Calculated properties

PBEsol on HSE06 geometries gives Be replacing Si in 4H-carborundum (space group P6_3mc) (4H polytype, charge -1, spin 1/2, on the hexagonal site of Si, about Cs symmetry, nucleus: C with 3 Si at 1.85 to 1.86 Å, with the most spin) a carbon-13 contact hyperfine coupling of 49.3 MHz, a dipolar ¹³C hyperfine coupling constant T (A∥ = a_iso + 2T) of 39.7 MHz and a site spin magnetisation (Voronoi-cell integration) of 0.435 electrons.